## hexagonal Ga₂CuAgO₄ [P6̄m2, No. 187], at T = 600 K
r²SCAN results
lattice heat conductivity: 9.7 W/mK
κL (isotopically pure): 9.8 W/mK
lattice thermal conductivity κL for 100 nm grains: 7.0 W/mK
thermal diffusivity of the lattice: 2.9 mm²/s
constant-volume heat capacity: 3.38 MJ/(m³ K)
heat-capacity-weighted mean anharmonic linewidth relative to frequency (%): 3.8

## rhombohedral Tl₆TeO₁₂ [R3̄, No. 148], at T = 300 K
r²SCAN results
κL along a: 2.9 W/mK
lattice thermal conductivity along [010]: 2.9 W/mK
lattice thermal conductivity along [001]: 2.8 W/mK

## tetragonal ZnCu₂O₄ [I4₁/a, No. 88], at T = 600 K
r²SCAN results
lattice heat conductivity: 4.5 W/mK
κL (isotopically pure): 4.5 W/mK
lattice thermal conductivity κL for 100 nm grains: 3.4 W/mK
thermal diffusivity of the lattice: 1.2 mm²/s
constant-volume heat capacity: 3.77 MJ/(m³ K)
heat-capacity-weighted mean anharmonic linewidth relative to frequency (%): 3.1

## tetragonal Cu₂ZnSiSe₄ (copper zinc silicon selenide) [I4̄, No. 82], at T = 600 K
r²SCAN results
lattice heat conductivity: 2.2 W/mK
κL (isotopically pure): 2.2 W/mK
lattice thermal conductivity κL for 100 nm grains: 1.4 W/mK
thermal diffusivity of the lattice: 1.2 mm²/s
constant-volume heat capacity: 1.92 MJ/(m³ K)
heat-capacity-weighted mean anharmonic linewidth relative to frequency (%): 5.6

## MnO(OH) [Pnma], at 600 K
r2SCAN+U results
lattice heat conductivity: 9.9 W/mK
κL (isotopically pure): 9.9 W/mK
lattice thermal conductivity κL for 100 nm grains: 7.5 W/mK
thermal diffusivity of the lattice: 2.7 mm²/s
constant-volume heat capacity: 3.74 MJ/(m³ K)
heat-capacity-weighted mean anharmonic linewidth relative to frequency (%): 4.4

## orthorhombic CoNb₂O₆ (cobalt niobate) [Pbcn, No. 60], at T = 600 K
r2SCAN+U results
κL along a: 2.8 W/mK
lattice thermal conductivity along [010]: 2.7 W/mK
lattice thermal conductivity along [001]: 3.8 W/mK

## CsTbS2 [R-3m], at 300 K
r2SCAN+rVV10 results
κL along a: 4.5 W/mK
lattice thermal conductivity along [010]: 4.5 W/mK
lattice thermal conductivity along [001]: 2.9 W/mK

## monoclinic MnTe₂S₆ [C2/m, No. 12], at T = 600 K
r2SCAN+rVV10 results
lattice thermal conductivity along [010]: 3.6 W/mK

## rhombohedral Cr₃Al₂CoS₈ [R3m, No. 160], at T = 600 K
r²SCAN results
lattice heat conductivity: 5.9 W/mK
κL (isotopically pure): 5.9 W/mK
lattice thermal conductivity κL for 100 nm grains: 3.6 W/mK
thermal diffusivity of the lattice: 2.6 mm²/s
constant-volume heat capacity: 2.27 MJ/(m³ K)
heat-capacity-weighted mean anharmonic linewidth relative to frequency (%): 1.7

## LiInMo3O8 [P3m1], at 300 K
r2SCAN+U results
lattice heat conductivity: 16 W/mK
κL (isotopically pure): 16 W/mK
lattice thermal conductivity κL for 100 nm grains: 8.6 W/mK
thermal diffusivity of the lattice: 5.9 mm²/s
constant-volume heat capacity: 2.70 MJ/(m³ K)
heat-capacity-weighted mean anharmonic linewidth relative to frequency (%): 0.76

## hexagonal Cr₂Cs₃Cl₉ [P6₃/mmc, No. 194], at T = 300 K
r2SCAN+U+rVV10 results
lattice heat conductivity: 0.73 W/mK
κL (isotopically pure): 0.74 W/mK
lattice thermal conductivity κL for 100 nm grains: 0.60 W/mK
thermal diffusivity of the lattice: 0.53 mm²/s
constant-volume heat capacity: 1.38 MJ/(m³ K)
heat-capacity-weighted mean anharmonic linewidth relative to frequency (%): 4.2

## AgAlO2 [Pna21], at 300 K
r²SCAN results
lattice heat conductivity: 1.7 W/mK
κL (isotopically pure): 1.7 W/mK
lattice thermal conductivity κL for 100 nm grains: 1.5 W/mK
thermal diffusivity of the lattice: 0.71 mm²/s
constant-volume heat capacity: 2.43 MJ/(m³ K)
heat-capacity-weighted mean anharmonic linewidth relative to frequency (%): 4.8

## triclinic BiMgO₅As [P1̄, No. 2], at T = 600 K
r²SCAN results
κL along a: 2.3 W/mK
lattice thermal conductivity along [010]: 2.2 W/mK
lattice thermal conductivity along [001]: 2.3 W/mK

## tetragonal Ba₂YNbO₆ (BYNO) [I4/m, No. 87], at T = 300 K
r²SCAN results
lattice heat conductivity: 1.8 W/mK
κL (isotopically pure): 1.8 W/mK
lattice thermal conductivity κL for 100 nm grains: 1.8 W/mK
thermal diffusivity of the lattice: 0.80 mm²/s
constant-volume heat capacity: 2.29 MJ/(m³ K)
heat-capacity-weighted mean anharmonic linewidth relative to frequency (%): 5.3

## tetragonal BiSr₂Ba₂SbO [I4mm, No. 107], at T = 300 K
r2SCAN+rVV10 results
lattice heat conductivity: 1.6 W/mK
κL (isotopically pure): 1.6 W/mK
lattice thermal conductivity κL for 100 nm grains: 1.1 W/mK
thermal diffusivity of the lattice: 1.3 mm²/s
constant-volume heat capacity: 1.20 MJ/(m³ K)
heat-capacity-weighted mean anharmonic linewidth relative to frequency (%): 5.5

## M′-type samarium tantalate, at T = 600 K
r²SCAN results
lattice heat conductivity: 3.8 W/mK
κL (isotopically pure): 3.8 W/mK
lattice thermal conductivity κL for 100 nm grains: 3.0 W/mK
thermal diffusivity of the lattice: 1.3 mm²/s
constant-volume heat capacity: 2.98 MJ/(m³ K)
heat-capacity-weighted mean anharmonic linewidth relative to frequency (%): 3.9

## 2H-AuAlO2 [P63/mmc], at 600 K
r²SCAN results
κL along a: 17 W/mK
lattice thermal conductivity along [010]: 17 W/mK
lattice thermal conductivity along [001]: 14 W/mK

## chalcopyrite-ordered GaInAs₂, at T = 300 K
r2SCAN+rVV10 results
lattice heat conductivity: 17 W/mK
κL (isotopically pure): 17 W/mK
lattice thermal conductivity κL for 100 nm grains: 6.1 W/mK
thermal diffusivity of the lattice: 11 mm²/s
constant-volume heat capacity: 1.55 MJ/(m³ K)
heat-capacity-weighted mean anharmonic linewidth relative to frequency (%): 0.79
expt.: In0.5Ga0.5As (alloy, F-43m): thermal conductivity = 0.05 W/(cm K), or 5 W/(m K) (polycrystal, lattice part, minimum of the alloy series)

## trigonal TiSc₂Ag₂S₆ [P3̄1m, No. 162], at T = 300 K
r²SCAN results
lattice heat conductivity: 1.1 W/mK
κL (isotopically pure): 1.1 W/mK
lattice thermal conductivity κL for 100 nm grains: 1.1 W/mK
thermal diffusivity of the lattice: 0.57 mm²/s
constant-volume heat capacity: 1.93 MJ/(m³ K)
heat-capacity-weighted mean anharmonic linewidth relative to frequency (%): 7.8

## monoclinic CaSeO₃ (calcium selenite) [P2₁/c, No. 14], at T = 300 K
r²SCAN results
lattice heat conductivity: 2.9 W/mK
κL (isotopically pure): 2.9 W/mK
lattice thermal conductivity κL for 100 nm grains: 2.3 W/mK
thermal diffusivity of the lattice: 1.3 mm²/s
constant-volume heat capacity: 2.28 MJ/(m³ K)
heat-capacity-weighted mean anharmonic linewidth relative to frequency (%): 2.6

## triclinic LiCo(SO₄)F (lithium cobalt fluorosulfate) [P1̄, No. 2], at T = 300 K
r2SCAN+U results
κL along a: 3.1 W/mK
lattice thermal conductivity along [010]: 3.7 W/mK
lattice thermal conductivity along [001]: 2.9 W/mK

## trigonal WAlYO₆ [P3̄1c, No. 163], at T = 300 K
r²SCAN results
lattice heat conductivity: 6.7 W/mK
κL (isotopically pure): 6.7 W/mK
lattice thermal conductivity κL for 100 nm grains: 4.5 W/mK
thermal diffusivity of the lattice: 2.6 mm²/s
constant-volume heat capacity: 2.55 MJ/(m³ K)
heat-capacity-weighted mean anharmonic linewidth relative to frequency (%): 2.0

## LiNbO3-type zinc metagermanate, at T = 300 K
r²SCAN results
lattice heat conductivity: 10 W/mK
κL (isotopically pure): 11 W/mK
lattice thermal conductivity κL for 100 nm grains: 6.2 W/mK
thermal diffusivity of the lattice: 3.2 mm²/s
constant-volume heat capacity: 3.26 MJ/(m³ K)
heat-capacity-weighted mean anharmonic linewidth relative to frequency (%): 2.2

## triclinic Ga₂BaSiSe₆ [P1, No. 1], at T = 300 K
r2SCAN+rVV10 results
κL along a: 0.86 W/mK
lattice thermal conductivity along [010]: 0.95 W/mK
lattice thermal conductivity along [001]: 0.85 W/mK

## K2GeF6 [P-3m1], at 300 K
r²SCAN results
lattice heat conductivity: 1.2 W/mK
κL (isotopically pure): 1.2 W/mK
lattice thermal conductivity κL for 100 nm grains: 1.1 W/mK
thermal diffusivity of the lattice: 0.48 mm²/s
constant-volume heat capacity: 2.49 MJ/(m³ K)
heat-capacity-weighted mean anharmonic linewidth relative to frequency (%): 5.7

## orthorhombic HoSI [Pmmn, No. 59], at T = 600 K
r2SCAN+rVV10 results
κL along a: 1.6 W/mK
lattice thermal conductivity along [010]: 1.4 W/mK
lattice thermal conductivity along [001]: 0.22 W/mK

## tetragonal Y₂Ti₂O₅S₂ (YTOS) [I4/mmm, No. 139], at T = 300 K
r²SCAN results
lattice heat conductivity: 7.2 W/mK
κL (isotopically pure): 7.2 W/mK
lattice thermal conductivity κL for 100 nm grains: 5.1 W/mK
thermal diffusivity of the lattice: 3.2 mm²/s
constant-volume heat capacity: 2.26 MJ/(m³ K)
heat-capacity-weighted mean anharmonic linewidth relative to frequency (%): 2.8

## Ca2AlNbO6 [P21/c], at 600 K
r²SCAN results
κL along a: 3.7 W/mK
lattice thermal conductivity along [010]: 3.5 W/mK
lattice thermal conductivity along [001]: 3.7 W/mK

## monoclinic In₃Cu₃O₈ [P2₁/c, No. 14], at T = 600 K
r²SCAN results
lattice heat conductivity: 3.9 W/mK
κL (isotopically pure): 3.9 W/mK
lattice thermal conductivity κL for 100 nm grains: 2.9 W/mK
thermal diffusivity of the lattice: 1.2 mm²/s
constant-volume heat capacity: 3.20 MJ/(m³ K)
heat-capacity-weighted mean anharmonic linewidth relative to frequency (%): 4.4

## trigonal CaBa₂Te₃ [P3̄m1, No. 164], at T = 300 K
r2SCAN+rVV10 results
κL along a: 3.7 W/mK
lattice thermal conductivity along [010]: 3.7 W/mK
lattice thermal conductivity along [001]: 4.4 W/mK

## chalcopyrite CuBSe₂, at T = 300 K
r²SCAN results
κL along a: 6.9 W/mK
lattice thermal conductivity along [010]: 6.9 W/mK
lattice thermal conductivity along [001]: 8.0 W/mK

## rhombohedral DyTlTe₂ [R3̄m, No. 166], at T = 300 K
r2SCAN+rVV10 results
κL along a: 1.4 W/mK
lattice thermal conductivity along [010]: 1.4 W/mK
lattice thermal conductivity along [001]: 1.2 W/mK